| Crystal | Case | Functional | Remark | Formation energy E_form at the metal electrode's Fermi level (chemical potentials from dhcp La and hcp Ti) [eV] |
|---|---|---|---|---|
| La_Ti in a stack of (010)-oriented m-HfO₂ between (001)-oriented TiN electrodes with an O excess of 7.5 nm⁻² | outermost electrode layer at interface 1, site coordinated by 5 N + 1 O, 9.4×10¹³ cm⁻² | PBEsol | one site in one model; not checked against measurements | 0.19 |